crystal  case  functional  remark  energy change on adsorption of the intact molecule (negative if bound) [eV]
H-terminated 4H-SiC(0001) (one H per surface Si atom)  RuO4 adsorbed, 0.98 nm² cell  HSE06-D3(BJ)//r2SCAN+rVV10  not checked against measurements; on the hexagonally stacked one of this polytype's two terraces  -0.40
bare tungsten(110)  butyltrihydroxysilane adsorbed, 1.13 nm² cell  r2SCAN+rVV10  the adsorbed molecule has a nearly broken bond  -2.20
amorphous SiO<sub>2</sub> with 4.1 OH/nm²  Mo(CO)6 adsorbed on a full inhibitor layer of 2,2,6,6-tetramethyl-3,5-heptanedione (enol) (bound by Hthd + OH* → C11H19O2* + H2O; 1.4 per nm²), less one molecule per cell,, 1.45 nm² cell  rev-vdW-DF2//r2SCAN+rVV10  not checked against measurements; one patch of a glass that a learned potential made; the slab has a lower form  -0.70
bare ruthenium(0001)  (cyclopentadienyl)tris(dimethylamido)hafnium adsorbed on a full inhibitor layer of CF3COOH (bound by CF3COOH → C2O2F3* + ½ H2; 6.3 per nm²), 1.57 nm² cell  r2SCAN+rVV10  not checked against measurements; the adsorbed precursor is ionized, so this holds only at about one per cell  -0.90
amorphous Al<sub>2</sub>O<sub>3</sub> with 7.2 OH/nm²  benzoic acid adsorbed, 1.11 nm² cell  HSE06-D3(BJ)//r2SCAN+rVV10  not checked against measurements; includes a surface proton's move; one patch of a glass that a learned potential made; the slab has a lower form  -1.62
bare molybdenum(110)  MoCl5 adsorbed on a full inhibitor layer of hexafluoroacetylacetone (enol) (bound by Hhfac → C5HO2F6* + ½ H2; 2.6 per nm²), 1.54 nm² cell  rev-vdW-DF2//r2SCAN+rVV10  not checked against measurements; the adsorbed precursor has a lower state, perhaps behind a barrier  -0.42
amorphous InGaZnO4 with 6.9 OH per nm²  tetrakis(dimethylamido)hafnium adsorbed on a full inhibitor layer of (dimethylamino)trimethylsilane (bound by SiMe3(NMe2) + H* → SiC3H9* + C2H7N; 3.4 per nm²), less one molecule per cell,, 1.16 nm² cell  optB88-vdW//r2SCAN+rVV10  not checked against measurements; one patch of a glass that a learned potential made; the slab has a lower form  -1.07
amorphous TiO<sub>2</sub> with 4.1 OH/nm²  (dimethylamino)trimethylsilane adsorbed, 1.46 nm² cell  ωB97M-V//r2SCAN+rVV10  not checked against measurements; one patch of a glass that a learned potential made  -1.29